First-principles data

According to VASP (PBEsol with hybrid band edges), a crystal of SnS with lithium doping of 10^19 per cm³, thermally annealed at 275 °C following 700 °C growth at anion share 1 under hydrogen at 10^−2.5 bar (remark: hydrogen from H2 or its compound with the anion, whichever gives it the lower chemical potential) has a log10 of the free hole concentration p in cm⁻³ of 19.89, an acceptor ionization energy of 0.00139 eV, a log₁₀(solubility/cm⁻³) of 20.39 and a chemical-potential supersaturation of -0.409 eV.
At the VASP (PBEsol) level, a 4H-SiC crystal grown in hydrogen (10^−1 bar, 2200 °C, anion share 1) with Al incorporated at 10^19.5 cm⁻³ and then heat-treated at 1200 °C (remark: hydrogen from H2 or its compound with the anion, whichever gives it the lower chemical potential) shows a log10 of the free hole concentration p in cm⁻³ of 18.75, a log10 of the compensating charge concentration in cm⁻³ of 15.24 and a chemical-potential supersaturation of -1.04 eV.
According to VASP (PBEsol), Ga-doped Ge with a doping level of 10^20.5 cm⁻³ and a growth temperature of 750 °C has a log10 of the free hole concentration p in cm⁻³ of 20.50.
At the VASP (PBEsol with hybrid band edges) level, a crystal of GaAs with zinc doping of 10^19.08 per cm³, thermally annealed at 475 °C following 475 °C growth at anion share 0.7 under hydrogen at 10^−1 bar shows a log10 of the free hole concentration p in cm⁻³ of 19.08, an acceptor ionization energy of 0.0223 eV, a log10 of the compensating charge concentration in cm⁻³ of 15.61 and a chemical-potential supersaturation of -0.0946 eV.